Simulation summary

HSE06 gives AgCuZnSnTe4 in I-4, no. 82 a p-type Fermi surface complexity factor calculated with the HSE06 hybrid functional of 0.8, a minimum effective mass of holes over all directions at the HSE06 level of 0.41 m_e, a mh* in the heaviest direction (HSE06) of 0.41 m_e, a smallest HSE06-calculated vertical energy distance from the hole band to the next band near the VB edge of 0.05 eV, an assured hole Fermi surface complexity factor (HSE06) of 0.8 and an assured hole density-of-states effective mass (HSE06) of 0.37 m_e.

HSE06 predicts that AgZn2InTe4 in I-42m has a p-type Fermi surface complexity factor calculated with the HSE06 hybrid functional of 0.9, a minimum effective mass of holes over all directions at the HSE06 level of 0.41 m_e, a mh* in the heaviest direction (HSE06) of 0.52 m_e, a smallest HSE06-calculated vertical energy distance from the hole band to the next band near the VB edge of 0.06 eV, an assured hole Fermi surface complexity factor (HSE06) of 0.9 and an assured hole density-of-states effective mass (HSE06) of 0.40 m_e.

HSE06 gives Ag3AsSe4 in Pmn2_1, no. 31 a p-type Fermi surface complexity factor calculated with the HSE06 hybrid functional of 4.2, a minimum effective mass of holes over all directions at the HSE06 level of 0.54 m_e, a mh* in the heaviest direction (HSE06) of 3.26 m_e, a smallest HSE06-calculated vertical energy distance from the hole band to the next band near the VB edge of 0.00 eV, an assured hole Fermi surface complexity factor (HSE06) of 2.0 and an assured hole density-of-states effective mass (HSE06) of 1.40 m_e.

HSE06 gives tetragonal TmAgTe2 (remark: without spin-orbit coupling) a p-type Fermi surface complexity factor calculated with the HSE06 hybrid functional of 1.0, a minimum effective mass of holes over all directions at the HSE06 level of 0.33 m_e, a mh* in the heaviest direction (HSE06) of 0.43 m_e, a smallest HSE06-calculated vertical energy distance from the hole band to the next band near the VB edge of 0.17 eV, an assured hole Fermi surface complexity factor (HSE06) of 1.0 and an assured hole density-of-states effective mass (HSE06) of 0.38 m_e.